Calculated properties

Within DFT-r2SCAN, Pb$_5$Ge$_7$ (C2) is found to have a formation energy of 0.3 eV per atom.
ZrPtS$_4$ (P2/m) was studied in DFT (LDA) (remark: doubtful: it includes the strain energy of another functional's geometry), where its formation energy equals -1.0 eV per atom.
Within rev-vdW-DF2, CaHfAg$_2$Sn$_4$ (P4/mmm) is found to have a formation energy of -0.2 eV per atom.
Within MACE-MPA-0 (machine-learned potential), Fe$_2$CoPd (Amm2) is found to have a formation energy of 0.0 eV per atom.
Within PBE+D3, Mg$_3$P$_2$ (P$\bar{3}$m1) is found to have a formation energy of -0.7 eV per atom. Experiment gives Mg3P2 (Ia-3) a formation enthalpy of -464.6 kJ/mol (298 K, relative to white phosphorus).
VSi3C4 (P3m1) was studied in DFT (LDA) (remark: doubtful: it includes the strain energy of another functional's geometry), where its formation energy equals -0.1 eV per atom.
Within optB88-vdW, ZrSiC$_2$ (P6$_3$mc) (remark: doubtful: it includes the strain energy of another functional's geometry) is found to have a formation energy of -0.1 eV per atom.
Within PW91, Y$_3$Sc$_5$N$_8$ (Cmm2) (remark: doubtful: it includes the strain energy of another functional's geometry) is found to have a formation energy of -2.1 eV per atom.
Hf$_3$Si$_2$ (P4/mbm) was studied in PET-OMat-S (machine-learned potential), where its formation energy equals -0.8 eV per atom.
Sc4GaN5 (R-3m) was studied in DFT-PBE, where its formation energy equals -1.5 eV per atom.
Within DFT-PBEsol, Na4RuIrO6 (C2) (remark: doubtful: it includes the strain energy of another functional's geometry) is found to have a formation energy of -1.3 eV per atom.
Within DFT-PBE, In$_4$GaSb$_2$As$_3$ (R3m) is found to have a formation energy of -0.2 eV per atom.
BeSnCTe (I212121) was studied in DFT (LDA) (remark: doubtful: it includes the strain energy of another functional's geometry), where its formation energy equals 0.5 eV per atom.
Within PBE+U, Li$_2$MnAlF$_7$ (Imma) is found to have a formation energy of -3.3 eV per atom.
Within DFT-PBEsol, Lu4IrAuAg2 (R-3m) is found to have a formation energy of -0.7 eV per atom.
GdYBi$_2$ (R$\bar{3}$m) was studied in DFT-r2SCAN (remark: doubtful: it includes the strain energy of another functional's geometry), where its formation energy equals -1.1 eV per atom.